{"formula": "LiNpRbSe3", "sg": "Cmcm, orthorhombic", "xc": "r2SCAN+rVV10", "total magnetic moment per atom [μB per atom]": 0.0}
{"formula": "Au2La2Sc", "sg": "P4/mbm, tetragonal", "xc": "r²SCAN", "total magnetic moment per atom [μB per atom]": 0.0}
{"formula": "O8Ta3V", "sg": "Cm, monoclinic", "xc": "r2SCAN+U", "total magnetic moment per atom [μB per atom]": 0.0}
{"formula": "Rh2Pd5Pt5", "sg": "C2/m", "xc": "r²SCAN", "total magnetic moment per atom [μB per atom]": 0.5}
{"formula": "Na2UNp2S6", "sg": "C2/m", "xc": "r2SCAN+rVV10", "total magnetic moment per atom [μB per atom]": 0.9}
{"formula": "Mg4Mn6O15Tl", "sg": "R32, rhombohedral", "xc": "r2SCAN+U", "total magnetic moment per atom [μB per atom]": 0.8}
{"formula": "AuCo2Te4", "sg": "Fd-3m, cubic", "xc": "r²SCAN", "total magnetic moment per atom [μB per atom]": 0.0}
{"formula": "Fe2Pd9Te", "sg": "P4/mmm, tetragonal", "xc": "r²SCAN", "total magnetic moment per atom [μB per atom]": 0.0}
{"formula": "CrNiRb2S4", "sg": "Fddd, orthorhombic", "xc": "r2SCAN+rVV10", "total magnetic moment per atom [μB per atom]": 0.0}
{"formula": "NiO7P2Sr", "sg": "P21/c, monoclinic", "xc": "r2SCAN+U", "total magnetic moment per atom [μB per atom]": 0.0}
{"formula": "Cs2CuF12Fe3", "sg": "P-1, triclinic", "xc": "r2SCAN+U", "total magnetic moment per atom [μB per atom]": 0.2}
{"formula": "Zn3MnO4", "sg": "I-42m", "xc": "r2SCAN+U", "total magnetic moment per atom [μB per atom]": 0.0}
{"formula": "KNiFeF6", "sg": "P312", "xc": "r2SCAN+U", "total magnetic moment per atom [μB per atom]": 0.3}
{"formula": "AsCrNiO6", "sg": "P42nm, tetragonal", "xc": "r2SCAN+U", "total magnetic moment per atom [μB per atom]": 0.3}
{"formula": "F6InLi2V", "sg": "P1, triclinic", "xc": "r2SCAN+U", "total magnetic moment per atom [μB per atom]": 0.2}
{"formula": "Ce2Te5", "sg": "Cmcm, orthorhombic", "xc": "r2SCAN+rVV10", "total magnetic moment per atom [μB per atom]": 0.3}
{"formula": "KBa4U3O12", "sg": "Im-3m", "xc": "r2SCAN+U", "total magnetic moment per atom [μB per atom]": 0.0}
{"formula": "Al3Sc3Zn", "sg": "Imm2, orthorhombic", "xc": "r²SCAN", "total magnetic moment per atom [μB per atom]": 0.1}
{"formula": "C4Ni13Y4", "sg": "Cmmm, orthorhombic", "xc": "r²SCAN", "total magnetic moment per atom [μB per atom]": 0.0}
{"formula": "GaNi6Si", "sg": "P4/mmm, tetragonal", "xc": "r²SCAN", "total magnetic moment per atom [μB per atom]": 0.2}
{"formula": "BaSr", "sg": "Fd-3m", "xc": "r²SCAN", "total magnetic moment per atom [μB per atom]": 0.0}
{"formula": "As2O2TiY2Zn", "sg": "P-4m2, tetragonal", "xc": "r²SCAN", "total magnetic moment per atom [μB per atom]": 0.0}
{"formula": "Ca3O6Pu", "sg": "R-3, rhombohedral", "xc": "r²SCAN", "total magnetic moment per atom [μB per atom]": 0.2}
{"formula": "FeGaRu2", "sg": "P4/mmm, tetragonal", "xc": "r²SCAN", "total magnetic moment per atom [μB per atom]": 0.0}